We ran RPBE at r2SCAN's lattice on a vacancy of P next to interstitial H in zinc-blende GaP (F-43m) (charge +2, C3v symmetry, local vibrational mode: the 2nd highest of 2, a bend or wag of H across its bond to Ga, 2-fold degenerate) and found that its harmonic wavenumber for a supercell of 64 lattice sites with single-k-point sampling is 496 cm-1. We ran LAK ΔSCF on r2SCAN geometries on a Ga atom (with a share of the trapped electrons; neighbours O at 1.85, 1.85 and 1.89 Å; nearest metal Ga at 2.38 Å; 4.75 Å from the defect) at interstitial H (charge -1; as a hydroxyl; nearest metals Ga at 2.4 Å, Zn at 2.5 Å, Ga at 2.7 Å, Zn at 2.8 Å and Ga at 2.9 Å) in a-Ga-Zn-O (cation ratio Ga:Zn = 2:1) (remark: not checked against measurements; a learned potential made the glass; metals trap two of the electrons; includes a lasting rearrangement of the glass; without the cell's charged background, about 0.2 eV higher per unit of positive charge) and found that its E_B(Ga 2p) − ⟨E_B(Ga 2p, defect-free film)⟩ is -0.55 eV. We ran HSE06 ΔSCF on r2SCAN+rVV10 geometries on a surface O atom (bonded to H, and to Si of the adsorbate; accepting an H bond from O, donating an H bond to O; 0.8 Å below the adsorbate-free surface's top heavy atom) beside reacted SiH2 (turned into H3OSi (with OH from the slab, on O)) on amorphous HfO2 with 6.7 OH per nm² (coverage 0.84 per nm²) (remark: its lab check passed, but had no case like this; one small patch, and a learned potential made the glass; other products may be lower) and found that its O 1s BE (vs. E_vac of the adsorbate-free surface, one-point calibration to experiment) is 536.23 eV and its ΔBE(O 1s) vs. the substrate peak is 1.88 eV. We ran r2SCAN+rVV10 on a shorted capacitor of polar (Pca21) Hf0.5Zr0.5O2 (001) between N-ended TiN(111) electrodes (8 cation planes thick, ordered alloy, rock-salt TiN strained to fit the film, abrupt single-domain model, polarization counted from cubic fluorite, with 1/2 O removed for each outermost cation at its top interface, polarized toward the top interface) (remark: not checked against measurements; an electrode reconstructed; an electrode reconstructed in the reference capacitor) and found that its n-type Schottky barrier shift at the top interface with respect to the stoichiometric case is -1.59 eV.